RPBE gives an O vacancy near the interface of amorphous Al2O3 on monolayer WSe2 (1.7 Å into the amorphous Al2O3 from interface 1, total charge 0, reaction: the O vacancy + H2 → 2 H on its cations) (remark: one path at one site in one model; may include a change elsewhere in the stack; not checked against measurements) an initial-state energy relative to the isolated neutral site and gas-phase H2 of 0.81 eV, an energy of the transition state with respect to the neutral site plus free H2 of 1.68 eV and an energy of the reaction-path end point relative to the neutral site and H2 at infinite separation of -0.04 eV. HSE06 predicts that Ca on the Al site next to H in an interstitial position in alpha-Al2O3 (charge -1, spin 1/2, about C1 symmetry, nucleus: O with 4 Al at 1.86 to 1.98 Å and 1 H at 2.06 Å, 2.06 Å from the atom with the most spin, the higher in isotropic coupling's size of 2 such) (remark: this charge is never the stable one) has a ¹⁷O hyperfine coupling (Axx + Ayy + Azz)/3 of -37.0 MHz, a ¹⁷O dipolar hyperfine coupling T (A∥ = a_iso + 2T) of -8.70 MHz, a ¹⁷O quadrupole coupling constant of 2.26 MHz, a quadrupole asymmetry parameter of 0.61, a local spin population from Voronoi analysis of 0.047 electrons and a s-projected spin magnetization within the atom's PAW sphere of 0.004 electrons. harmonic transition-state theory on rev-vdW-DF2 predicts that the reaction TiCpCl3* + SiCl3* → TiCpCl2* + SiCl4* on Si-terminated C49-TiSi2(021) (axes a < c < b) (remark: this method missed its lab check on barriers; an adsorbed state has a lower form, perhaps behind a barrier; a lower path, on which other bonds change too, may exist) has a lg(kf/s⁻¹) at 200 °C, site-normalised, unit coverages of -4.1, a lg(kf/s⁻¹) at 300 °C, site-normalised, unit coverages of -1.3 and a lg(kf/s⁻¹) at 400 °C, site-normalised, unit coverages of 0.7. r²SCAN+rVV10 predicts that the reaction 1/2 Cl2(g) → Cl(surface) on initially bare Co(0001), after adsorbing 14.3 Cl per nm² (0.63 nm² cell) (remark: this method missed its lab check; a rebuilt layer, which a real surface needn't reach) has a mean differential reaction energy over the range from zero to this coverage of -1.88 eV and an average reaction energy from 9.5 per nm² to this coverage of -1.05 eV. optB88-vdW//rev-vdW-DF2 gives the dissociation step *Hf(HBr)(NH)Br3 → *Hf(NH)Br3 + *HBr on the (100) facet of HfN terminated by both Hf and N (remark: the same calculation in rev-vdW-DF2 missed its lab check; freeing the products takes more than this barrier; only an estimate, as no saddle converged; a reactant or product has no intact minimum) an activation barrier relative to the adsorbed reactant of 0.27 eV. HSE06 (relaxed in HSE06) predicts that substitutional F at the O site in a-InGaZnO with In:Ga:Zn = 1:1:4 (at an O site originally bonded to Zn at 1.99 Å, Zn at 2.03 Å, Zn at 2.04 Å, Zn at 2.09 Å) (remark: a learned potential made the glass; not checked against measurements; one site in one model) has a Fermi level, counted upwards from the conduction band minimum, at which the ion takes two electrons and parts into a neutral O vacancy and a distant ion (charge +1) of 0.78 eV. harmonic transition-state theory on optB88-vdW//rev-vdW-DF2 predicts that the surface reaction CH3OH(ads) → CH3(ads) + OH(ads) on C6H6-covered Mo(321) (1.2 C6H6 per nm²) (1.67 nm² cell) (remark: the same calculation in rev-vdW-DF2 missed its lab check on clean surfaces' barriers) has a log10(k1/s⁻¹), forward step, T = 200 °C of 6.8, a log10(k1/s⁻¹), forward step, T = 300 °C of 8.1, a log10(k1/s⁻¹), forward step, T = 400 °C of 9.0 and a log10(k_rev/s⁻¹) at 300 °C, per site at unit coverages of -12.3. LAK + Boltzmann transport with a constant mean free path gives Pd2Lu7Te2 in Imm2 (r2SCAN structure, axes a < c < b) (remark: not checked against measurements) a transverse ordinary magnetoresistance Δρ/ρ0 (three-axis mean, B × mean free path = 100 T·nm) of 2.3 %, a transverse ordinary magnetoresistance Δρ/ρ0 (three-axis mean, B × mean free path = 1000 T·nm) of 78 %, a three-axis-averaged longitudinal orbital magnetoresistance at Bλ = 100 T·nm of 1.1 % and a three-axis-averaged longitudinal orbital magnetoresistance at Bλ = 1000 T·nm of 32 %. PBEsol predicts that a 4-atom Mn cluster on Pt(111) (unreacted with the surface) (remark: the same calculation in r2SCAN+rVV10 missed its lab check) has a heaped or upright form energy, taken relative to the flat-lying form of 2.05 eV. RPBE//rev-vdW-DF2 gives the reaction Zr(cyclo[C(CH3)CHCCHCH])* → Zr* + cyclo[C(CH3)CHCCHCH]* on Al-terminated D023-ZrAl3(110) (remark: this method puts whole depositions too far uphill) a ΔrE for separately adsorbed species of 1.58 eV. r2SCAN gives an O atom (neighbours Ga at 1.85 Å (which has 4 O), Zn at 2.07 Å (5 O), In at 2.09 Å (5 O); 2.43 Å from the defect) at an O vacancy (charge +2; the missing O was bonded to 1 In and 2 Ga; nearest metals Ga at 2.4 Å, In at 2.5 Å, Ga at 2.5 Å, Zn at 2.9 Å and Zn at 3.3 Å) in amorphous In-Ga-Zn oxide (In:Ga:Zn = 1:3:2) (remark: such values missed their lab check; a learned potential made the glass) a ¹⁷O quadrupole coupling C_Q (eQV_zz/h) of 4.31 MHz and a η (EFG) of 0.67. HISS predicts that a-In-La-O with an In:La atomic ratio of 5:1 (remark: a learned potential made the glass; not checked against measurements; larger cells give narrower gaps) has a calculated bandgap with tail states included of 3.32 eV.